Simulation summary

Within HSE06, the (V_Zn + Mg_Zn) complex in B4 zinc oxide (charge -1, spin 1/2, about Cs symmetry, nucleus: Zn with 4 O at 1.93 to 2.00 Å, 2.0 Å from the atom with the most spin, mean of 2 alike) (remark: the isotropic part lacks core polarization) is found to have a ⁶⁷Zn HFC tensor eigenvalue of least magnitude of -16.0 MHz, a ⁶⁷Zn principal hyperfine coupling constant (intermediate in magnitude) of -17.0 MHz and a ⁶⁷Zn principal hyperfine coupling constant (largest in magnitude) of -21.5 MHz.
Within DD-RSH-CAM, H on Se's site in As2Se3 (C2/m) (on the 4i site with 3 As neighbours at a mean 2.64 Å) (remark: this method missed its lab check) is found to have a maximum stable charge state of 1 e and a lowest stable defect charge state of -1 e.
the reaction SiCH3* + H* → CH4* + Si* on Si-terminated ZrSi2(021) (axes c < a < b) was studied in optB88-vdW//rev-vdW-DF2 (remark: the same calculation in rev-vdW-DF2 missed its lab check), where its reaction barrier referenced to the separately adsorbed reactants equals 2.48 eV.
Within rev-vdW-DF2, breakdown of CFC(O)CCO already adsorbed on copper (111) into CFCO* and CCO* is found to have a C···C distance in the TS, breaking bond of 2.25 Å, a magnitude of the TS imaginary frequency with the slab atoms held fixed of 215 1/cm, a transition-state net Bader charge of the adsorbate of -1.05 e and a zero-point vibrational energy correction to the forward reaction barrier of -0.05 eV.
F2 adsorbed on amorphous InGaZnO4 with 6.9 OH per nm² (coverage 0.86 per nm², reacted: split into F (on Ga and Zn) and F (on Ga), 1 F-F bond opened) was studied in r2SCAN+rVV10 (remark: one small patch, and a learned potential made the glass; the surface is metastable, as it has a lower form), where its nonlocal vdW term of the adsorption energy equals -0.19 eV.
Within transition-state theory on r2SCAN+rVV10, the reaction Si-H* + HfI4 → Si-I* + HfHI3 on H-capped silicon (100)-(2×1) surface, one H on each atom of the dimers (1.18 nm² cell, gas at 10 Pa) (remark: this method missed its lab check on sticking probabilities) is found to have an Arrhenius activation energy for reaction from the adsorbed state (250 °C) of 0.98 eV, a log10 of the first-order pre-exponential factor for reaction of the adsorbed species in s⁻¹ at 250 °C of 12.1, a base-10 logarithm of the unimolecular rate constant from the adsorbed state in s⁻¹ at 250 °C of 2.6, a log10 of the back-reaction rate constant in s⁻¹ at 250 °C of 8.2 and a log10 of the reaction probability per impingement at T = 250 °C of -11.5.
the transition state in the aqueous cleavage of the Ge-Ge bond of GeH3-GeH3 (a cluster model of germanium) by HF (3 further explicit waters, etchant at 1 mol/L, direct path with no adduct; at this point: Ge-F forms, Ge-Ge breaks and 4 H transfers) was studied in ωB97M-V/SMD//B3LYP-D4, where its Wiberg bond order (WBO) of the germanium–germanium bond to the leaving group equals 0.09, its IAO partial charge of the central Ge equals 0.83 e, its IAO charge on the leaving Ge equals -0.23 e and its Wiberg bond index of the forming Ge–F bond equals 0.54.
Within LAK + Boltzmann transport with a constant mean free path, MgZr₂ (R-3m, no. 166) (r2SCAN structure) (remark: the same calculation in r2SCAN missed its lab check; the mean Hall coefficient's sign depends on the scattering that is assumed; so anisotropic that a polycrystal's value can lie far from the mean) is found to have an ordinary low-field Hall coefficient RH for B ∥ a at 295 K (negative for electrons) of -3.86 ×10⁻¹⁰ m³/C, an ordinary Hall coefficient R0 in the low-field limit (T = 295 K, H ∥ c, negative for electrons) of -4.42 ×10⁻¹⁰ m³/C and an ordinary RH at 295 K (low-field limit, directional average, negative if electron-like) of -4.05 ×10⁻¹⁰ m³/C.
Within BEEF-vdW on rescaled rev-vdW-DF2 geometries, outward diffusion of C at the Ru/Si-terminated CsCl-type RuSi(110) surface (1.4 C atoms/nm², from its most stable site 2.15 to 4.3 Å deep to that up to 2.15 Å deep) (remark: not checked against measurements) is found to have an effective barrier for the overall process, ZPE not included of 1.84 eV.
Within scalar-relativistic ωB97M-V, a free pair of neutral rhenium atoms (lowest electronic state found, head-on collision, by centre-of-mass energy) (remark: not checked against measurements) is found to have a minimum interatomic separation R_min in a collision at 300 eV of 0.985 Å, a minimum interatomic separation R_min in a collision at 1000 eV of 0.762 Å and a minimum interatomic separation R_min in a collision at 3000 eV of 0.580 Å.
Within DLPNO-CCSD(T)/CBS//B3LYP-D4 plus ωB97M-V/SMD solvation with no outer waters and a literature proton hydration energy, the reaction [Sn(NH₃)₂(H₂O)₂]²⁺ ⇌ [Sn(NH₃)₂(OH)(H₂O)]⁺ + H⁺ in aqueous solution (remark: the same calculation in ωB97M-V/SMD missed its lab check; the method's mean absolute error on like measurements is 4.4 log units) is found to have a pKa (25 °C) of 1.6.
An In atom (neighbours O at 2.09, 2.11, 2.12, 2.13 and 2.21 Å; nearest metal Zn at 2.98 Å; 3.13 Å from the defect) at interstitial H (charge 0; as H on metal; nearest metals Zn at 1.8 Å, Zn at 1.8 Å, Ga at 3.1 Å, In at 3.1 Å and Zn at 3.2 Å) in amorphous phase of In-Ga-Zn-O with 1:1:4 cation stoichiometry was studied in HSE06 on r2SCAN geometries (remark: a learned potential made the glass; the structure isn't a minimum in HSE06; this form is never the stable one in HSE06), where its s-orbital spin population in the atom's PAW sphere equals -0.002 electrons, its p-projected spin density integrated over the atomic PAW sphere equals -0.002 electrons and its d-projected spin population within the atomic PAW sphere equals -0.001 electrons.
Within B3LYP-D4/C-PCM with no outer waters, LaF₆³⁻ (aq) (octahedral, singlet) is found to have a maximum harmonic vibrational wavenumber of 347 1/cm.
A C atom (bonded to 2 F, and to 2 Ir of the surface) of intact adsorbed CF2 on adsorbate-free Ir (111) facet (coverage 0.98 per nm²) was studied in PBEsol ΔSCF on r2SCAN+rVV10 geometries (remark: its lab check passed, but had no case like this), where its binding energy Eb of the carbon 1s level with respect to the Fermi energy after calibration to one experimental line equals 287.29 eV.
a vacuum-separated Hf₀.₅Zr₀.₅O₂ (010) slab containing 6 cation layers and constructed from the monoclinic structure (space group P21/c) (Hf and Zr in alternate planes, with 4 H2O taken up on each face per 27 Å² cell) was studied in r2SCAN+rVV10 (remark: not checked against measurements; some molecules are loosely bound and turn easily; sensitive to the arrangement of H), where its mean Bader charge of H2O bound to no cations (at the face with the lower vacuum level) equals -0.01 e.
the aqueous oxidation of the Si-Si bond of Si(SiH3)(OH)F-SiH3 (a cluster model of silicon) by peracetic acid (3 further explicit waters, etchant at 1 mol/L, multistep oxidation) was studied in LC-ωPBE-D3(BJ)/SMD//B3LYP-D4 (remark: this method missed its lab check; the change with temperature is unreliable), where its log10 of the pseudo-first-order Eyring rate constant per bond in s⁻¹ at 80 °C and 1 mol/L etchant equals -0.2.
The etch step (*Si)2(*SiH)GeH + HCl(g) → (*Si)2GeHCl + *SiH2 (HCl breaking the Ge-Si dimer bond) on Si₀.₅Ge₀.₅(100)-(2×1) surface, each dimer atom capped by one H (at a site where one Ge atom starts bonded to H at 1.54, Si at 2.40, Si at 2.41, Si at 2.44 Å, 1.22 nm² cell) was studied in r2SCAN+rVV10 (remark: not checked against measurements; one random arrangement of the alloy), where its adsorption energy before reaction (negative if bound) equals -0.16 eV and its reaction energy relative to the separated reactants equals -0.63 eV.
Within r2SCAN+rVV10, a shorted capacitor of tetragonal (P4mm) PbTiO3 (001) between Ni-ended NiAl(001) electrodes (17 cation planes thick, ending in PbO, CsCl-type NiAl strained to fit the film, abrupt single-domain model, at the interface that the polarization points toward) (remark: not checked against measurements) is found to have a N_contacts/A for Pb(film)–Ni(electrode) of 6.6 per nm², a closest Pb(film)···Ni(electrode) contact of 2.51 Å and an average Pb–Ni contact length (Pb in the film, Ni in the electrode) of 2.51 Å.
Within r²SCAN, an O atom (bonded to 2 In and 2 Zn at 2.01 to 2.25 Å) in amorphous phase of In-Ga-Zn-O with 3:1:1 cation stoichiometry (defect-free, quenched sample 4) (remark: such values missed their lab check; a learned potential made the glass) is found to have a ¹⁷O quadrupole coupling C_Q (eQV_zz/h) of 3.95 MHz and an EFG tensor asymmetry of 0.70.
A C atom (bonded to 4 Si at 1.85 to 1.92 Å; 3.1 Å from the defect's centre; 5.3 Å into the 4H-SiC from the interface) at a C vacancy (charge +2; 3.8 Å into the 4H-SiC from the interface) in a stack of SiO2 on 4H-SiC(11-20) was studied in PBEsol ΔSCF on HSE06 geometries (remark: atoms' shifts narrowly missed their lab check; one small model of the interface), where its defect-induced shift in the C 1s binding energy of the same atom equals 0.92 eV, its C 1s core-level shift in the initial-state approximation, with respect to the same atom in the absence of the defect equals 1.06 eV and its final-state (screening) contribution to the C 1s binding energy shift relative to the same atom in the defect-free structure equals -0.14 eV.
Within transition-state theory on r2SCAN+rVV10, the reaction MoOCl4 → MoOCl3* + Cl* at a full inhibitor layer of acetylacetone (enol) (bound by Hacac → C5H7O2* + ½ H2; 3.3 per nm²) on bare (110) face of molybdenum (1.54 nm² cell, gas at 10 Pa) (remark: not checked against measurements; an unconfirmed saddle; each molecule is taken to wait as the bound ion; the adsorbed precursor is ionized, so this holds only at about one per cell; with estimated vibrations) is found to have an Arrhenius activation energy for reaction from the adsorbed state (400 °C) of 1.12 eV, a log10 of the first-order pre-exponential factor for reaction of the adsorbed species in s⁻¹ at 400 °C of 12.2, a base-10 logarithm of the unimolecular rate constant from the adsorbed state in s⁻¹ at 400 °C of 3.8 and a log10(forward TOF / s⁻¹) at 400 °C, without the back reaction of 3.7.
N on O's site in amorphous In-Ga oxide (In:Ga = 2:1) (charge +1, as N bonded to an O, with O bonded to In at 2.10 Å, In at 2.17 Å, and N bonded to Ga at 1.99 Å, Ga at 2.02 Å, In at 2.30 Å) was studied in r²SCAN (remark: a learned potential made the glass), where its O-N bond length equals 1.468 Å, its wavenumber of the highest harmonic normal mode of the defect in a frozen host equals 870 1/cm, its Bader partial charge on that oxygen equals -0.86 e and its Bader partial charge on that nitrogen equals -0.85 e.
the reaction Ti(NH2)(Cp)* → Ti(Cp)* + NH2* on N/Ti-terminated TiN(100) was studied in rev-vdW-DF2 (remark: this method puts whole depositions too far uphill), where its reaction energy at infinite separation of the adsorbed species equals 1.72 eV.
Within r²SCAN, an O atom (bonded to 1 In and 3 Zn; 3.29 Å from the defect) at an O vacancy (charge 0; the missing O was bonded to 3 In and 1 Zn; nearest metals In at 1.2 Å, Zn at 2.1 Å, In at 2.3 Å, In at 3.1 Å and In at 3.2 Å) in amorphous In-Zn oxide (In:Zn = 1:2) (remark: such values missed their lab check; a learned potential made the glass; the structure isn't a minimum in HSE06) is found to have a ¹⁷O quadrupole coupling C_Q (eQV_zz/h) of 1.28 MHz and an EFG tensor asymmetry of 0.72.
The reaction aniline → NHPh* + H* (by N-H scission, opening one of the surface's Si-O bonds) on dried a-SiO₂ with strained, exposed Si sites and 1.4 free OH/nm² (1.45 nm² cell) was studied in ωB97M-V//r2SCAN+rVV10 with a CCSD(T) cluster correction (remark: r2SCAN+rVV10 missed its lab check on barriers; one patch of a glass that a learned potential made; the slab has a lower form), where its ΔE‡ relative to the separated reactants equals -1.11 eV.
Sc_Si in zinc-blende silicon carbide (charge -1, no free-carrier scattering) was studied in r2SCAN + T-matrix and Boltzmann transport (remark: this method missed its lab check on dopants that give free carriers; the defect's scattering is probably a little low; may not be converged in the phonon mesh), where its lattice thermal conductivity at 300 K for a defect concentration of 1 × 10¹⁷ cm⁻³ equals 504 W/mK, its lattice thermal conductivity at 300 K for a defect concentration of 1 × 10¹⁸ cm⁻³ equals 491 W/mK, its lattice thermal conductivity κl (300 K, 1e19 defects/cm³) equals 417 W/mK, its lattice thermal conductivity κL (300 K, 1e20 defects/cm³) equals 258 W/mK and its κph (T = 300 K, n_def = 1 × 10²¹ cm⁻³) equals 119 W/mK.
the reaction Ta(N(CH3)2)2N* + H* → Ta(N(CH3)2)N* + HN(CH3)2* on N-terminated ε-TaN(10-11) was studied in RPBE//rev-vdW-DF2 (remark: this method puts whole depositions too far uphill), where its reaction energy at infinite separation of the adsorbed species equals 0.91 eV.
B-doped wurtzite GaN with B on 4.17% of cation sites ((0001) film at -3% biaxial strain, one quasi-random Ga46B2N48 cell) was studied in LDA (remark: not checked against measurements), where its electromechanical coupling coefficient k_t² equals 0.5 %.
Within ωB97M-V//ωB97X-D3(BJ), the splitting of GaCl(OH)₂⁺ in vacuum into neutral GaCl(OH) and the OH cation (remark: not checked against measurements) is found to have a ΔE_diss(0 K) of 6.19 eV.
Within r2SCAN + Landauer transport, the fcc Al(111)/TiN(111)/fcc Al(111) junction with 7 atomic layers of Ti-terminated rock-salt TiN (listed from the bottom up, strained by up to 3.7%, close-packed rows parallel, the two leads twinned) (remark: this method missed its lab check on sharp joins of pure metals; an idealized interface) is found to have an ASR (area-specific resistance) of 7.97 fΩ m², an average probability of electron reflection of 91.4 % and a Landauer conductance per unit area of 0.1147 ×10¹⁵ S/m².
Within r2SCAN+rVV10 on rescaled rev-vdW-DF2 geometries, the hydrogen atom adsorbed on the (111) surface of platinum (2.1 H atoms/nm², most stable site) (remark: the same calculation in rev-vdW-DF2 missed its lab check on pure metals) is found to have a reaction energy for 1/2 H₂(g) → H(ads) (negative means exothermic) of -0.61 eV.
Within optB88-vdW//rev-vdW-DF2, the elementary step cyclo[C(CHCH₃)CHCHCHCH]* → cyclo[C(CHCH₂)CHCHCHCH]* + H* on the Ru(10-11) surface (remark: not checked against measurements) is found to have a reaction energy at infinite separation of the adsorbed species of -0.39 eV.